Calculated properties

V-Pd compound VPd$_{11}$ [Cmmm], (010) facet, 5.8 Å film by DFT-PBEsol → workfunction 5.0 eV
PuCu$_2$Si$_2$ (plutonium copper silicide) [I4/mmm], (100) facet, 5.9 Å film by DFT (LDA) (remark: not the ground state) → workfunction 4.3 eV
CsKPt2O4 [Amm2], (010) surface, 10.2 Å film by DFT-r2SCAN (remark: doubtful) → workfunction 3.5 eV
Ca-Pt-Cu-Ga compound CaPtCuGa$_2$ [I$\bar{4}$m2], (100) facet, 4.1 Å film by DFT-PBEsol → workfunction 3.8 eV
Mo$_2$BC (001) [Cmcm], 9.1 Å film by BEEF-vdW → workfunction 4.7 eV
Ca-Ir-In-Sn compound Ca$_2$Ir$_2$InSn$_3$ [Cm], (010) facet, 8.7 Å film by DFT-HSE06 → workfunction 4.0 eV
BaMg3 [P63/mmc], (0001) surface, 5.4 Å film by SCAN+rVV10 → workfunction 2.6 eV
VHf3NbC5, (010) film, about 9 Å thick (on the ordered crystal's own axes) by DFT-PBEsol → workfunction 3.9 eV
Ru-Ir-Ni-Al compound RuIrNi$_2$Al$_4$ [R$\bar{3}$m], (11$\bar{2}$0) facet, 6.2 Å film by DFT-HSE06 → workfunction 4.9 eV
Co-Pd-Ni compound Co$_3$Pd$_3$Ni [R3m], (11$\bar{2}$0) facet, 5.2 Å film by DFT-PBEsol → workfunction 4.7 eV
WRuNiSi$_3$ (tungsten ruthenium nickel silicide) [R3m], (11$\bar{2}$0) facet, 3.9 Å film by DFT-r2SCAN → workfunction 4.8 eV
Zr$_2$TaTe$_6$ (zirconium tantalum telluride) [C2/m], two-dimensional crystal, 1 layer by r²SCAN+D3(BJ) → workfunction 4.7 eV
Ti$_3$Nb$_3$GeSi$_2$, slab cut parallel to the (10$\bar{1}$0) plane, about 12 Å thick (on the ordered crystal's own axes), with Pt for the outermost Si by DFT-PBEsol → workfunction 4.3 eV
MnPt7Si2 [I4/mmm], (100) surface, 7.9 Å film by r²SCAN+rVV10 (remark: not the ground state) → workfunction 5.1 eV
Y8Al [I4/mmm], (110) surface, 7.4 Å film by rMS-RPBEl → workfunction 2.9 eV
Ni-Cu-Al compound NiCu$_4$Al$_2$ [Cm], (010) facet, 7.1 Å film by DFT (LDA) → workfunction 4.8 eV
Au-Al compound AuAl [Pnma], (100) facet, 15.5 Å film by rVV10 → workfunction 4.5 eV
Sn$_2$Si$_3$C$_4$Ge (010) [Imm2], 5.1 Å film by DFT-r2SCAN → workfunction 5.1 eV
V8Au [I4/mmm], (110) surface, 12.5 Å film by DFT-r2SCAN → workfunction 4.7 eV
Zr-Ag-Al compound Zr$_2$AgAl$_2$ [P4/mbm], (100) facet, 13.2 Å film by DFT-r2SCAN (remark: doubtful: the k-mesh, or the interpolation on it, may be too coarse) → workfunction 3.8 eV
Nb-Mo-Ru compound Nb$_3$MoRu$_2$ [Cmmm], (010) facet, 13.4 Å film by HISS → workfunction 4.5 eV
NbW$_2$S$_3$Te$_3$ [Cm], two-dimensional crystal, 3 layers by TASK (remark: doubtful) → workfunction 4.8 eV
Ba-Ca-Zn compound BaCaZn [I4mm], (110) facet, 13.6 Å film by DFT-r2SCAN → workfunction 2.6 eV
Hf5Zn [P4/mmm], (110) surface, 4.4 Å film by DFT (LDA) → workfunction 3.7 eV
Mg2RhSi [P63/mmc], (10-10) surface, 10.8 Å film by SCAN+rVV10 → workfunction 3.8 eV
Ir-Co compound Ir$_2$Co [C2/m], (100) facet, 9.3 Å film by r²SCAN+rVV10 → workfunction 5.1 eV
Au-Cu compound Au$_4$Cu$_3$ [I4/mmm], (100) facet, 7.3 Å film by optPBE-vdW → workfunction 4.9 eV
W8Ru [I4/mmm], (110) surface, 13.3 Å film by DFT-HSE06 → workfunction 5.1 eV
LaNiAgSi2 [P4/nmm], (100) surface, 6.3 Å film by vdW-DF3-opt1 → workfunction 4.1 eV
Ti$_4$SnN$_2$O (11$\bar{2}$0) [P$\bar{6}$m2], 4.6 Å film by DFT (LDA) → workfunction 3.5 eV
CoV, (110) film, about 10 Å thick, with Ru for the outermost Co by DFT-r2SCAN (remark: doubtful) → workfunction 5.0 eV
ReOF$_2$ [C2/m], two-dimensional crystal, 1 layer by r²SCAN+rVV10 (remark: doubtful) → workfunction 7.2 eV